Computed values

Within HSE06 hybrid DFT, TlGa3Te4S4 in P1, no. 1 is found to have a density of 5.096 g/cm^3, a mean nearest-neighbor separation of 2.542 angstrom, a unit cell dimension a of 6.632 angstrom, a b lattice parameter of 7.434 angstrom, a unit cell dimension c of 7.752 angstrom and a Tl–neighbour distance averaged over the 2 closest atoms of 3.246 angstrom. Na4Cl3Br in Pm-3m, no. 221 was studied in DFT (PBEsol), where its volume equals 23.2 Å³/atom.